{"formula": "SrW2Se6", "sg": "C2/m", "xc": "DFT-LDA", "hole effective mass mh* harmonically averaged over directions [mₑ]": 0.562}